Simulation summary

Crystal	Symmetry	Case	Method	Remark	Surface energy γ [J/m^2]
CaPd3As2	C2/m	(201) surface	DFT-r2SCAN	-	0.98
monoclinic CoSi3P3	P21	(102) facet, no spin	DFT-r2SCAN	-	1.29
hexagonal TaReSi	P-62m	(11-20) facet	r2SCAN+rVV10	-	2.74
triclinic ordered Zr0.125Ti0.875O2	P1	(010) facet	DFT-r2SCAN	-	1.13
tetragonal ScZr2Si2	P4/mbm	(201) facet	DFT-r2SCAN	-	1.79
monoclinic ordered ZnTe0.0625Se0.9375	Cm	(010) facet	DFT-r2SCAN	-	0.36
monoclinic CrPSe3	C2/m	(100) facet	r2SCAN+rVV10	-	0.17
cubic Ru16Si15Sb	Fm-3m	(331) facet	DFT-r2SCAN	-	1.67
niobium trisulfide-HP	P21/m	(20-1) facet	rev-vdW-DF2	-	0.32
PbCu2S2	Pnma	(001) surface	r2SCAN+rVV10	-	0.54
hexagonal GdMgIn	P-62m	(11-21) facet	r2SCAN+rVV10	-	1.16
BaAu3Bi3	P63/m	(12-31) surface	DFT-r2SCAN	perhaps lowered by a distortion	0.44
orthorhombic KPtSb2	Cmcm	(001) facet	r2SCAN+rVV10	-	0.57
Tl2Cu2SnTe4	Ibam	(110) surface	r2SCAN+rVV10	-	0.31
Y3Pd4	R-3	(41-50) surface	DFT-r2SCAN	-	1.28
Rb3SbS3	P213	(100) surface	DFT-r2SCAN	-	0.22
La7HoAg8O16	P-1	(123) surface	DFT-r2SCAN	-	0.58
ThNiSn	F-43m	(310) surface, no spin	r2SCAN+rVV10	-	1.69
monoclinic La5Al2	C2/c	(111) facet	DFT-r2SCAN	-	0.88
hexagonal ScHf3Zr2	P-62m	(30-32) facet	DFT-r2SCAN	-	2.01
tetragonal PtVO4	I41md	(310) facet	r2SCAN+U+rVV10	-	1.45
HfAu2Zn	Fm-3m	(331) surface	DFT-r2SCAN	-	1.42
monoclinic Ba6RhAu3	P21/c	(11-1) facet	DFT-r2SCAN	-	0.45
orthorhombic Cu3NbO4	Pnma	(010) facet, another cut	DFT-r2SCAN	-	0.57